Simulation summary

Compound  Space group  System  Method  Remark  Result
Ru₂IrNiSi₈  R3m  -  vdW-DF-cx  -  density of states within about 0.4 eV of the Fermi energy 0.392 states/eV per atom
Ruddlesden–Popper bilayer strontium ruthenate  I4/mmm  -  PBE  -  density of states within about 0.4 eV of the Fermi energy 0.397 states/eV per atom; near-EF spin polarization -27.05 %; maximum spin magnetic moment on a single atom 1.362 μ_B
W₂Mo₅N₇  P6̄m2  -  SCAN  -  density of states within about 0.4 eV of the Fermi energy 0.543 states/eV per atom
VMo₃S₆Se₂  Pm  on the lattice of TaMo3S6Se2  optB86b-vdW  doubtful  density of states within about 0.4 eV of the Fermi energy 0.258 states/eV per atom
NbRu₂IrO₈  Imm2  -  r2SCAN+D3(BJ)-ATM  -  density of states within about 0.4 eV of the Fermi energy 0.460 states/eV per atom
orthorhombic copper(II) selenide  -  +1.5% uniaxial strain along [001]  PBE  -  density of states within about 0.4 eV of the Fermi energy 0.374 states/eV per atom; energy relative to the unstrained structure 1.315 meV atom⁻¹; uniaxial normal stress (compression negative) 1.448 GPa
Hf₂VC₃  C2/m  -  rSCAN  -  density of states within about 0.4 eV of the Fermi energy 0.317 states/eV per atom
V5B2Si  I4/mcm  +2% biaxial strain in the (001) plane  TPSS  -  density of states within about 0.4 eV of the Fermi energy 0.502 states/eV per atom
Cu2NiO4  Imma  -1.5% biaxial strain in the (001) plane  RPBE  -  density of states within about 0.4 eV of the Fermi energy 0.621 states/eV per atom
Ba₂YAg₃O₆  P4/mmm  -  PBEsol  doubtful  density of states within about 0.4 eV of the Fermi energy 0.113 states/eV per atom
MnFe₂Co₄Ni₅  Pmmm  +2.4% uniaxial strain along [001]  r2SCAN+rVV10  -  density of states within about 0.4 eV of the Fermi energy 0.691 states/eV per atom; near-EF spin polarization -53.50 %; maximum spin magnetic moment on a single atom 3.224 μ_B
Co2Si  Fm-3m  spins alternating (111) planes  PBE  doubtful  density of states within about 0.4 eV of the Fermi energy 1.284 states/eV per atom
GaTa  Cmmm  -  PBE  -  density of states within about 0.4 eV of the Fermi energy 0.434 states/eV per atom
NbPt₃SSe₇  P3m1  -  PBE  -  density of states within about 0.4 eV of the Fermi energy 0.342 states/eV per atom
MnCo  Amm2  -  vdW-DF-C09  -  density of states within about 0.4 eV of the Fermi energy 1.318 states/eV per atom; maximum spin magnetic moment on a single atom 0.247 μ_B
SnCdO₂  P4mm  at 1 GPa  rev-vdW-DF2  doubtful: the average over energy may be far from the value at the Fermi level itself, and can even change the other way  density of states within about 0.4 eV of the Fermi energy 0.309 states/eV per atom
ZrTi3Mo4Si8  C2  -1.5% uniaxial strain along [100]  PBEsol  -  density of states within about 0.4 eV of the Fermi energy 0.608 states/eV per atom; energy relative to the unstrained structure 1.186 meV atom⁻¹; uniaxial normal stress (compression negative) -1.253 GPa
B2 WMo  Pm-3m  -  revTPSS  -  density of states within about 0.4 eV of the Fermi energy 0.532 states/eV per atom
Ta₂C₃  Pnma  -  PBEsol  -  density of states within about 0.4 eV of the Fermi energy 0.232 states/eV per atom
MgFe3Se4  P-4m2  spins alternating (110) planes  LDA  -  density of states within about 0.4 eV of the Fermi energy 0.763 states/eV per atom; maximum spin magnetic moment on a single atom 2.665 μ_B
tin ditelluride  Fd3̄m  -  PBEsol  -  density of states within about 0.4 eV of the Fermi energy 0.652 states/eV per atom
BaPbRu₂O₆  I4̄2m  -  PBEsol  -  density of states within about 0.4 eV of the Fermi energy 0.587 states/eV per atom; near-EF spin polarization -8.44 %; maximum spin magnetic moment on a single atom 1.085 μ_B
KCoNiIn₉  P6̄m2  -1.2% biaxial strain in the (10-10) plane  TPSS  doubtful: the k-mesh, or the interpolation on it, may be too coarse  density of states within about 0.4 eV of the Fermi energy 0.317 states/eV per atom
Cd₈S₂Se₃Te₃  Pmm2  -  PBE  -  density of states within about 0.4 eV of the Fermi energy 0.149 states/eV per atom